Computed values

formula, system, theory, remark, result
am-Ga₂O₃, "Ga atom (neighbours O at 1.86, 1.92 and 1.94 Å; H at 1.54 Å; nearest metal Ga at 3.16 Å; 1.54 Å from the defect) at an O vacancy holding one H (charge +1; as H on metal; the missing O was bonded to 3 Ga; nearest metals Ga at 1.7 Å, Ga at 2.5 Å, Ga at 2.6 Å, Ga at 3.6 Å and Ga at 3.6 Å)", DFT-r2SCAN, "not checked against measurements; a learned potential made the glass; includes a lasting rearrangement of the glass; without the cell's charged background, about 0.2 eV higher per unit of positive charge; with the core hole its sign may differ", initial-state Ga 1s binding-energy shift (relative to its element's mean in the defect-free film) 0.13 eV; initial-state Ga 1s binding-energy shift (relative to the same atom without the defect) -0.26 eV
amorphous InGaZnO4, "Ga atom (bonded to 4 O; 3.01 Å from the defect) at an O vacancy (charge +2; the missing O was bonded to 2 Ga and 1 Zn; nearest metals Ga at 2.3 Å, Zn at 2.6 Å, Ga at 3.0 Å, Ga at 3.4 Å and Zn at 3.4 Å)", DFT-r2SCAN, "not checked against measurements; a learned potential made the glass; without the cell's charged background, about 0.2 eV higher per unit of positive charge; with the core hole its sign may differ", initial-state Ga 1s binding-energy shift (relative to its element's mean in the defect-free film) -0.02 eV; initial-state Ga 1s binding-energy shift (relative to the same atom without the defect) 0.08 eV
non-crystalline In–Ga–Zn oxide with [In]:[Ga]:[Zn] = 1:3:2, "Ga atom (bonded to 4 O; 3.70 Å from the defect) at an O vacancy (charge 0; the missing O was bonded to 1 In, 1 Ga and 2 Zn; nearest metals Ga at 1.5 Å, Zn at 1.5 Å, Zn at 2.3 Å, In at 2.7 Å and Ga at 3.4 Å)", DFT-r2SCAN, not checked against measurements; a learned potential made the glass; with the core hole its sign may differ, initial-state Ga 1s binding-energy shift (relative to its element's mean in the defect-free film) 0.28 eV; initial-state Ga 1s binding-energy shift (relative to the same atom without the defect) -0.07 eV
amorphous In-Ga-Zn oxide (In:Ga:Zn = 2:1:1), "Ga atom (bonded to 4 O; 2.78 Å from the defect) at an O vacancy holding one H (charge +1; as H on metal; the missing O was bonded to 2 In and 1 Ga; nearest metals In at 2.1 Å, In at 2.1 Å, Ga at 2.8 Å, Zn at 3.7 Å and Ga at 3.9 Å)", DFT-r2SCAN, "not checked against measurements; a learned potential made the glass; includes a lasting rearrangement of the glass; without the cell's charged background, about 0.2 eV higher per unit of positive charge; with the core hole its sign may differ", initial-state Ga 1s binding-energy shift (relative to its element's mean in the defect-free film) -0.27 eV; initial-state Ga 1s binding-energy shift (relative to the same atom without the defect) -0.11 eV
non-crystalline In–Ga–Zn oxide with [In]:[Ga]:[Zn] = 10:1:1, "Ga atom (neighbours O at 1.83, 1.84, 1.85 and 1.88 Å; nearest metal In at 3.20 Å), defect-free, melt-quenched sample 4", DFT-r2SCAN, not checked against measurements; a learned potential made the glass, initial-state Ga 1s binding-energy shift (relative to its element's mean in the defect-free film) 0.31 eV
amorphous indium-gallium oxide (1:5 In:Ga), "Ga atom (neighbours O at 1.82, 1.90, 1.97 and 1.98 Å; H at 1.74 Å; nearest metal Ga at 2.79 Å; 1.74 Å from the defect) at interstitial H (charge -1; as H on metal; nearest metals Ga at 1.7 Å, In at 2.0 Å, Ga at 3.1 Å, Ga at 3.2 Å and Ga at 3.2 Å)", DFT-r2SCAN, "not checked against measurements; a learned potential made the glass; usually not the lowest form at this charge; includes a lasting rearrangement of the glass; without the cell's charged background, about 0.2 eV higher per unit of positive charge; with the core hole its sign may differ", initial-state Ga 1s binding-energy shift (relative to its element's mean in the defect-free film) -0.36 eV; initial-state Ga 1s binding-energy shift (relative to the same atom without the defect) -0.10 eV
amorphous indium-gallium oxide (1:1 In:Ga), "Ga atom (neighbours O at 1.80, 1.86 and 1.89 Å; H at 1.63 Å; nearest metal Ga at 2.83 Å; 1.63 Å from the defect) at an O vacancy holding two H (charge 0; as two H on metals; the missing O was bonded to 1 In and 2 Ga; nearest metals Ga at 1.9 Å, Ga at 2.0 Å, In at 2.2 Å, In at 3.2 Å and Ga at 3.2 Å)", DFT-r2SCAN, not checked against measurements; a learned potential made the glass; with the core hole its sign may differ, initial-state Ga 1s binding-energy shift (relative to its element's mean in the defect-free film) 0.11 eV; initial-state Ga 1s binding-energy shift (relative to the same atom without the defect) 0.08 eV
amorphous In-Ga oxide (In:Ga = 3:1), "Ga atom (bonded to 4 O; 3.77 Å from the defect) at an O vacancy holding one H (charge +1; as H on metal; the missing O was bonded to 2 In and 1 Ga; nearest metals Ga at 1.8 Å, In at 2.6 Å, In at 2.6 Å, Ga at 2.9 Å and In at 3.6 Å)", DFT-r2SCAN, "not checked against measurements; a learned potential made the glass; without the cell's charged background, about 0.2 eV higher per unit of positive charge; with the core hole its sign may differ", initial-state Ga 1s binding-energy shift (relative to its element's mean in the defect-free film) -0.06 eV; initial-state Ga 1s binding-energy shift (relative to the same atom without the defect) 0.02 eV
non-crystalline In–Ga–Zn oxide with [In]:[Ga]:[Zn] = 3:1:2, "Ga atom (bonded to 5 O; 3.89 Å from the defect) at interstitial H (charge -1; as H on metal; nearest metals Ga at 1.8 Å, In at 1.8 Å, Zn at 2.9 Å, In at 3.0 Å and In at 3.3 Å)", DFT-r2SCAN, "not checked against measurements; a learned potential made the glass; usually not the lowest form at this charge; without the cell's charged background, about 0.2 eV higher per unit of positive charge; with the core hole its sign may differ", initial-state Ga 1s binding-energy shift (relative to its element's mean in the defect-free film) 0.08 eV; initial-state Ga 1s binding-energy shift (relative to the same atom without the defect) -0.04 eV
non-crystalline In–Ga–Zn oxide with [In]:[Ga]:[Zn] = 3:2:1, "Ga atom (bonded to 4 O; 3.86 Å from the defect) at an O vacancy holding one H (charge +1; as H on metal; the missing O was bonded to 2 In and 2 Ga; nearest metals In at 2.0 Å, Ga at 2.3 Å, In at 2.3 Å, Ga at 2.4 Å and In at 2.9 Å)", DFT-r2SCAN, "not checked against measurements; a learned potential made the glass; without the cell's charged background, about 0.2 eV higher per unit of positive charge; with the core hole its sign may differ", initial-state Ga 1s binding-energy shift (relative to its element's mean in the defect-free film) 0.63 eV; initial-state Ga 1s binding-energy shift (relative to the same atom without the defect) 0.34 eV
amorphous Ga-Zn oxide (Ga:Zn = 5:1), "Ga atom (bonded to 5 O; 3.31 Å from the defect) at an O vacancy holding one H (charge -1; as H on metal; the missing O was bonded to 2 Ga and 2 Zn; nearest metals Ga at 1.4 Å, Ga at 1.7 Å, Ga at 2.1 Å, Ga at 3.0 Å and Ga at 3.6 Å)", DFT-r2SCAN, "not checked against measurements; a learned potential made the glass; metals trap two of the electrons, and in HSE06 such forms are almost never as stable as charge +1; without the cell's charged background, about 0.2 eV higher per unit of positive charge; with the core hole its sign may differ", initial-state Ga 1s binding-energy shift (relative to its element's mean in the defect-free film) -0.34 eV; initial-state Ga 1s binding-energy shift (relative to the same atom without the defect) 0.06 eV
non-crystalline In–Ga–Zn oxide with [In]:[Ga]:[Zn] = 4:2:3, "Ga atom (bonded to 5 O; 3.43 Å from the defect) at an O vacancy holding one H (charge +1; as H on metal; the missing O was bonded to 3 In and 1 Zn; nearest metals In at 2.1 Å, In at 2.3 Å, Zn at 2.3 Å, In at 2.4 Å and Zn at 3.2 Å)", DFT-r2SCAN, "not checked against measurements; a learned potential made the glass; without the cell's charged background, about 0.2 eV higher per unit of positive charge; with the core hole its sign may differ", initial-state Ga 1s binding-energy shift (relative to its element's mean in the defect-free film) 0.45 eV; initial-state Ga 1s binding-energy shift (relative to the same atom without the defect) 0.27 eV